| Crystal | Space group | Functional | Remark | Result |
|---|---|---|---|---|
| Fe3GaO6 | C2/c | HSE06 | - | largest atomic moment 4.04 μB; magnetisation 0.27 T; lead of parallel spins over the best other order -123 meV per magnetic atom |
| KAgFeF6 | I-4 | r2SCAN+U | the magnetic order is undecided | largest atomic moment 3.96 μB; magnetisation 0.00 T; lead of parallel spins over the best other order 0.0 meV per magnetic atom |
| Mn4CoGa3 | Im-3m | r²SCAN | - | largest atomic moment 3.60 μB; magnetisation 1.70 T; size of the spin polarisation at Fermi level 32 % |
| MnZr3N5 | P2/m | r²SCAN | - | largest atomic moment 3.10 μB; magnetisation 0.00 T; lead of parallel spins over the best other order -19.1 meV per magnetic atom |
| Cu2Mg3O5 | C2/m | r2SCAN+U | - | largest atomic moment 0.69 μB; magnetisation 0.00 T; lead of parallel spins over the best other order -3 meV per magnetic atom |
| Ni2Al2O5 | Pmma | r2SCAN+U | - | largest atomic moment 1.67 μB; magnetisation 0.00 T; lead of parallel spins over the best other order -89 meV per magnetic atom |
| Zn4FeScO7 | P6_3/mmc | r2SCAN+U | - | largest atomic moment 3.76 μB; magnetisation 0.00 T; lead of parallel spins over the best other order -243 meV per magnetic atom |
| ScB | R-3m | r²SCAN | the magnetic order is undecided | largest atomic moment 0.45 μB; magnetisation 0.00 T; size of the spin polarisation at Fermi level 0.00 %; lead of parallel spins over the best other order -1 meV per magnetic atom |
| Sr4CuO5 | P4_2/mmc | r²SCAN | - | largest atomic moment 0.47 μB; magnetisation 0.00 T; lead of parallel spins over the best other order -93 meV per magnetic atom |
| Ag2CoAlF7 | C2/c | r2SCAN+U | - | largest atomic moment 2.65 μB; magnetisation 0.00 T; lead of parallel spins over the best other order -5 meV per magnetic atom |
| Ni2SnO4 | Fd-3m | r²SCAN | - | largest atomic moment 1.64 μB; magnetisation 0.00 T; lead of parallel spins over the best other order -8 meV per magnetic atom |
| AgBiRuO4 | P4/nmm | r2SCAN+rVV10 | the magnetic order is undecided | largest atomic moment 0.22 μB; magnetisation 0.08 T; size of the spin polarisation at Fermi level 52 %; lead of parallel spins over the best other order 0.0 meV per magnetic atom |
| FeRhO3 | R3c | r2SCAN+U | - | largest atomic moment 3.88 μB; magnetisation 0.00 T; lead of parallel spins over the best other order -123 meV per magnetic atom |
| Mn2CoSi3 | P2_12_12_1 | r²SCAN | - | largest atomic moment 2.04 μB; magnetisation 0.70 T; size of the spin polarisation at Fermi level 80 %; lead of parallel spins over the best other order 28 meV per magnetic atom |
| Mn3Te4 | P-43m | r²SCAN | - | largest atomic moment 4.24 μB; magnetisation 0.67 T; size of the spin polarisation at Fermi level 100 %; lead of parallel spins over the best other order 61 meV per magnetic atom |
| VWNi2 | P-1 | r²SCAN | - | largest atomic moment 0.66 μB; magnetisation 0.00 T; size of the spin polarisation at Fermi level 0.00 %; lead of parallel spins over the best other order -4 meV per magnetic atom |
| Sr2Cu2IrO5 | Cmmm | r²SCAN | - | largest atomic moment 0.51 μB; magnetisation 0.00 T; size of the spin polarisation at Fermi level 0.00 %; lead of parallel spins over the best other order -82 meV per magnetic atom |
| TiMnH | P4/nmm | r²SCAN | - | largest atomic moment 3.43 μB; magnetisation 0.00 T; size of the spin polarisation at Fermi level 0.00 %; lead of parallel spins over the best other order -85.6 meV per magnetic atom |
| La2TbTiO6 | P2_1/c | r2SCAN+U | 4f moments left out | largest atomic moment 0.65 μB; magnetisation 0.00 T; lead of parallel spins over the best other order -5 meV per magnetic atom |
| MoMnCo2 | Cmcm | r²SCAN | - | largest atomic moment 3.50 μB; magnetisation 1.57 T; size of the spin polarisation at Fermi level 50 %; lead of parallel spins over the best other order 56 meV per magnetic atom |
| HfZrTi2Mn8 | R3m | r²SCAN | - | largest atomic moment 2.97 μB; magnetisation 0.51 T; size of the spin polarisation at Fermi level 37 % |
| PtAuO4 | P21/c | r²SCAN | - | largest atomic moment 0.19 μB; magnetisation 0.00 T; size of the spin polarisation at Fermi level 0.00 %; lead of parallel spins over the best other order -11.3 meV per magnetic atom |
| Ti2V5Al | P4/mmm | r²SCAN | - | largest atomic moment 2.02 μB |
| Cr5Si3 | F222 | r²SCAN | - | largest atomic moment 2.70 μB; magnetisation 0.00 T; size of the spin polarisation at Fermi level 0.00 %; lead of parallel spins over the best other order -144 meV per magnetic atom |